Calculated properties

amorphous SiO2 with 4.1 OH/nm², reaction O-H* + Hf(NMe2)4 → O-Hf(NMe2)3* + HNMe2 (Hf(NMe2)4 = tetrakis(dimethylamido)hafnium) at a full inhibitor layer of trimethoxy(phenyl)silane (bound by SiPh(OMe)3 + H* → SiC8H11O2* + CH4O; 2.1 per nm²), A = 1.45 nm², P = 10 Pa | transition-state theory on r2SCAN+rVV10 (remark: not checked against measurements; one patch of a glass that a learned potential made; the slab has a lower form; the top may be a constrained point on the way into the layer; with estimated vibrations) | log10 of the net rate per site in s⁻¹ at 150 °C, ignoring competing reactions -3.8 | log10 of the net rate per site in s⁻¹ at 250 °C, ignoring competing reactions -4.4 | log10 of the net rate per site in s⁻¹ at 350 °C, ignoring competing reactions -4.8
uncovered (111) face of copper, Ta atom (bonded to 5 F, and to Cu of the surface) of intact adsorbed TaF5, at a coverage of 1.14/nm² | r2SCAN ΔSCF on r2SCAN+rVV10 geometries (remark: its lab check passed, but had no case like this; its calibration, in a metal, may not carry over; less sure for a transition metal in a compound) | Fermi-referenced Ta 4f7/2 XPS binding energy calibrated to a single measured peak 26.85 eV
oxygen vacancy, amorphous InGaZnO4, 3 K/ps cooling, number of atoms: 168, sample index: 2 | DD-PBE0 + transition-state theory with r2SCAN prefactors (remark: a learned potential made the glass; not checked against measurements; corrected for the glass's own relaxation) | log₁₀(D / cm² s⁻¹) at 100 °C for E_F = E_CBM, including trapping at q = 0 -24.6 | log₁₀(D / cm² s⁻¹) at 200 °C for E_F = E_CBM, including trapping at q = 0 -19.1 | log₁₀(D / cm² s⁻¹) at 300 °C for E_F = E_CBM, including trapping at q = 0 -15.5 | log₁₀(D / cm² s⁻¹) at 400 °C for E_F = E_CBM, including trapping at q = 0 -13.0
titanium dioxide (TiO2) [P42/mnm, #136], (110) surface plane, rutile structure, 16.3 Å thick slab, O-terminated on both sides, relaxed in a (1×1) surface cell, cleaved between atomic planes 0.71 Å apart, Ti atom 1.06 Å below the topmost atom | r2SCAN (remark: may depend on the slab's thickness) | outward displacement from the ideal bulk position 0.19 Å | lateral displacement relative to the bulk-terminated position 0.01 Å | partial charge from Bader analysis 2.33 e | shortest Ti-O interatomic distance 1.819 Å
polar orthorhombic Hf0.5Zr0.5O2 (space group 29) with a cation-site Ti fraction of 6.25%, (111) epitaxial film, biaxial strain of -1%, alloy modelled by one Hf15Zr15Ti2O64 SQS, spatially uniform switching via a tetragonal structure | LDA (remark: not checked against measurements) | transition-state energy for polarization switching, relative to the initial polar state 56.5 meV per formula unit | total energy change on polarization reversal with the dopant configuration frozen 1.1 meV per formula unit | P_s = ΔP/2 along the c axis 59.5 μC/cm2
N vacancy near the interface of Si3N4 deposited on the polar faces of GaN, amorphous Si3N4 on GaN(0001) (Ga face), interface no. 1, 1.5 Å from the interface into the Si3N4, nearest neighbours 1 Ga + 2 Si | HSE06 (remark: one site in one model; the defect moves or rebonds away from this site; this method missed its lab check) | E(+1/-1) − E_V, with E_V of GaN 2.30 eV | thermodynamic transition level (+1/-1), energy below the conduction band edge of GaN 0.91 eV | (+1/-1) charge transition level above the VBM of amorphous Si3N4 1.82 eV | depth of the (+1/-1) defect level below the conduction band edge of amorphous Si3N4 2.63 eV
body-centered cubic molybdenum, Zr-vacancy complex, at the global minimum of its migration energy profile | RPBE (remark: the same calculation in PBEsol missed its lab check) | lowest eigenvalue of the elastic dipole tensor (positive for lattice expansion) -3.7 eV | intermediate principal elastic dipole component (sign convention: positive = expansive) 1.1 eV | largest eigenvalue of the defect force-dipole tensor (positive when the defect expands the lattice) 1.1 eV
detachment of acac from BH in BHOC(CH3)(CHC(CH3)(O))* on Ir(211), with both fragments remaining adsorbed, acac: acetylacetonate | r2SCAN+rVV10//rev-vdW-DF2 (remark: not checked against measurements) | ΔE_rxn (species adsorbed separately) -0.54 eV
freestanding HfO2 membrane with (-111) faces and 2 cation layers, derived from the monoclinic P21/c polymorph, 4 O removed per 44 Å² of each surface, with 2 F added in place of each | HSE06 on r2SCAN+rVV10 geometries (remark: this method missed its lab check; it may have no barrier to the lower form; only metastable; the k-mesh can miss a band edge) | ionization energy (IE) from the bulk VBM to the mean vacuum level of the two faces 10.99 eV
the reaction AlH(N(CH3)2)* → AlH* + N(CH3)2* on Al/Ir-terminated IrAl(110) | rev-vdW-DF2 (remark: the barrier may be far too high, as the path may not begin at the reactant's lowest pose) | Al-N separation at the saddle point for the dissociating bond 2.54 Å | ν‡ (magnitude of the imaginary frequency, fixed slab) 164 cm⁻¹ | Q_ads^TS (Bader, net) 0.61 e | E_ZPE(TS) − E_ZPE(IS) -0.03 eV
gaseous InO⁺, triplet, in loosely held pieces, cation of: indium monoxide | ωB97M-V//ωB97X-D3(BJ) (remark: the singlet is spin-contaminated, so the true gap is probably about twice this) | triplet-to-singlet electronic energy change 0.60 eV
MoSi2(10-11) surface reaction CH3CH2CH* → CH3CH2C* + H* (hexagonal crystal structure, Si-terminated slab) | harmonic transition-state theory on r2SCAN+rVV10//rev-vdW-DF2 (remark: the same calculation in rev-vdW-DF2 missed its lab check on barriers) | log10(k_f/s⁻¹) at 200 °C 4.8 | log10(k_f/s⁻¹) at 300 °C 6.3 | log10(k_f/s⁻¹) at 400 °C 7.3 | 300 °C reverse rate constant per site at unit coverages, log10(k/s⁻¹) 6.6
diamond cubic Si [Fd-3m], Zn on Si's site next to interstitial Cu, charge +1, spin 1, about C3v symmetry, nucleus: Si with 4 Si at 2.35 to 2.37 Å, 2.35 Å from the atom with the most spin, mean of 6 alike | HSE06 (remark: the ground state is unsure; probably depends on the cell's size; the isotropic part lacks core polarization) | isotropic HFCC of ²⁹Si -0.10 MHz | anisotropic ²⁹Si hyperfine constant b (A∥ = a + 2b) -1.87 MHz
rhodium aluminide (RhAl) [Pm-3m, #221], free-standing [110] nanowire (d = 1.52 nm), 58 atoms per unit cell, composition Al29Rh29 | PBEsol on rescaled r2SCAN geometries (remark: its moments gain little, and may vanish with more k-points) | highest atom-resolved magnetic moment 0.07 Bohr magnetons | min. on-site moment μ_min (negative if antiparallel to μ_max) 0.00 Bohr magnetons | signed sum of atomic magnetic moments in the 58-atom cell 0.48 Bohr magnetons
perovskite SrHfO3, (001) film at -1% biaxial strain, space group P21/m, pseudocubic axes a ≤ b | r2SCAN+rVV10 (remark: not checked against measurements) | lattice parameter along the a axis 4.035 Å | unit-cell dimension b 4.035 Å | c 4.106 Å | volume per f.u. 66.84 Å3 | average bond angle at the anions bridging octahedra 157.0 deg | max(abs(α − 90°), abs(β − 90°), abs(γ − 90°)) 0.2 deg
adsorbed CH3NC(CH3)(O)NCH3 on Ru(10-15) | RPBE//rev-vdW-DF2 (remark: the same calculation in rev-vdW-DF2 missed its lab check) | E_f (vs. CH4(g), NH3(g), H2O(g), H2(g)) 5.76 eV
Mg/Ge co-substituted wurtzite GaN with cation-site fractions of 8.33% Mg and 8.33% Ge, fully relaxed Ga40Mg4Ge4N48 supercell, one special quasi-random structure | r2SCAN (remark: not checked against measurements) | electromechanical coupling coefficient k_t² 1.6 %
aqueous-phase reaction of H2O with the hydrogen-terminated Si10 cage that cleaves the SiF2-Si bond at an edge site representing the (100) surface, 3 additional explicit water molecules, pure water, associative mechanism | ωB97M-V/SMD//B3LYP-D4 (remark: this method missed its lab check) | G(product complex) − G(separated reactants) at 25 °C -80.5 kJ mol⁻¹
Se–Ir pair (neutral atoms, isolated), lowest state identified, spin-unrestricted SCF | scalar-relativistic r2SCAN | ⟨S²⟩ value at R = 1.4 Å 0.76 | ⟨S²⟩ value at R = 1.5 Å 0.76 | ⟨S²⟩ value at R = 1.6 Å 0.76 | ⟨S²⟩ value at R = 1.8 Å 0.77 | ⟨S²⟩ value at R = 2 Å 3.78
clean TiN(100) slab, Cl atom (bonded to Si, and to Ti of the surface) of intact adsorbed SiMe3Cl, at a coverage of 0.86/nm² | r2SCAN ΔSCF on r2SCAN+rVV10 geometries (remark: not checked against measurements; at best metastable, as a reacted form is lower; the hole is probably overscreened in this small cell) | core-level Cl 2p3/2 binding-energy shift (relative to Cl bonded to Si in gaseous SiMe3Cl, after adding the adsorbate-free surface's work function) -1.17 eV | final-state (screening) part of the Cl 2p3/2 shift (relative to Cl bonded to Si in gaseous SiMe3Cl, after adding the adsorbate-free surface's work function) -2.02 eV
diamond-cubic germanium [Fd-3m, #227], substitutional N atom next to a substitutional C atom, using measured cell parameters, net charge -3 | r2SCAN | Ge Bader charge (one atom, 2.6 Å from the defect center) 0.33 e | Ge Bader charge (one atom, 2.7 Å from the defect center) 0.27 e | Ge Bader charge (one atom, 2.8 Å from the defect center) 0.46 e | Ge Bader charge (one atom, 3.0 Å from the defect center) 0.11 e | avg. Bader charge (2 Ge sites, 3.3 Å from defect center) 0.07 e | Ge Bader charge (one atom, 3.7 Å from the defect center) 0.00 e
NbBr5 adsorbate on NbSi2(10-12), Si-terminated | RPBE//rev-vdW-DF2 (remark: the same calculation in rev-vdW-DF2 missed its lab check on binding energies; some starts fell apart, so it may be short-lived) | harmonic Gibbs free energy of adsorption at 10 Pa and 200 °C 0.36 eV | harmonic Gibbs free energy of adsorption at 10 Pa and 300 °C 0.65 eV | harmonic Gibbs free energy of adsorption at 10 Pa and 400 °C 0.93 eV
OH-terminated wurtzite ZnO(0001) (5.6 bridging OH nm⁻²), band of the bend of OH bonded to three Zn (the higher in wavenumber of 2 such; 4 modes per cell) at the reacting site before the step O-H* + MoO2Cl2 → O-MoO2Cl* + HCl, cell covering 1.1 square nanometres | PBEsol (remark: not checked against measurements; the slab has an unscreened polarization field; rough, from few k-points) | infrared band strength per cell, summed over the two in-plane axes 180 km/mol
O interstitial within a freestanding 2H-MoSe2 monolayer | HSE06 (remark: the defect holds the carrier little better than the perfect sheet does; such values missed their lab check) | (0/-) defect level above the top of the valence band 2.13 eV | (0/-) defect level below the bottom of the conduction band -0.16 eV | ε(0/-1) vs. vacuum -3.59 eV
Cu3Au-type Ir3Sc, DFT-r2SCAN optimised crystal structure | r2SCAN + Boltzmann transport with a constant mean free path (remark: this method missed its lab check) | low-field ordinary Hall constant at 295 K (positive if hole-like) 0.509 ×10⁻¹⁰ m³/C
the gas-phase reaction Ga(OMe)3 + H2S → Ga(OMe)2(SH) + MeOH | transition-state theory on PBE0-D3(BJ) (remark: not checked against measurements; the reactants first form a complex; the barrier from the reactants' complex may be much higher) | log10 of the pseudo-first-order rate coefficient (s⁻¹) at 200 °C under 100 Pa of the co-reactant 5.5 | log10 of the pseudo-first-order rate coefficient (s⁻¹) at 300 °C under 100 Pa of the co-reactant 4.9 | log10 of the pseudo-first-order rate coefficient (s⁻¹) at 400 °C under 100 Pa of the co-reactant 4.5
gaseous SnH2(NHMe), name: dihydrido(methylamido)tin | ωB97M-V//ωB97X-D3(BJ) (remark: not checked against measurements) | IP_ad 6.73 eV
lanthanum-doped AlN, hexagonal BN-like polymorph with planarity enforced, 16.7% cation-site doping, film constrained in plane to the (0001) net of the wurtzite phase, equibiaxial strain -1%, alloy modeled by one Al40La8N48 SQS | HSE06 on r2SCAN+rVV10 geometries (remark: this method missed its lab check) | computed band gap (counting any defect levels) 2.8 eV
LiCaPb [P-6m2], r2SCAN structure | HSE06 + Boltzmann transport with a constant relaxation time (remark: the same calculation in r2SCAN missed its lab check on Hall coefficients for a constant mean free path) | low-field Hall coefficient R_0 for H ∥ a at T = 295 K 18.7 ×10⁻¹⁰ m³/C | ordinary Hall resistivity per unit field ρ_H/B at 295 K for weak B along c (negative for electron-like conduction) 18.4 ×10⁻¹⁰ m³/C | orientationally averaged weak-field ordinary Hall coefficient at 295 K 18.6 ×10⁻¹⁰ m³/C
HfO2:Gd,Sc (P21/c monoclinic), Gd on 6.25% and Sc on 6.25% of cation sites, compensating vacancies on 3.12% of O sites, fully relaxed Hf28Gd2Sc2O62 supercell, one special quasi-random structure | r2SCAN (remark: not checked against measurements; 4f levels left out) | computed band gap (counting any defect levels) 4.4 eV
ZrCl4 on GaN(0001) terminated by a 3:1 mix of NH2 and NH3 on the top Ga atoms, undissociated, 0.95 molecules/nm² | ωB97M-V//r2SCAN+rVV10 (remark: not checked against measurements; the slab has an unscreened polarization field) | adsorption energy (negative if bound) -1.83 eV
rocksalt magnesium oxide, Ni interstitial | r2SCAN (remark: a lower state may be missing) | μ_Ni in the PAW sphere at defect charge state q = +1 0.84 Bohr magnetons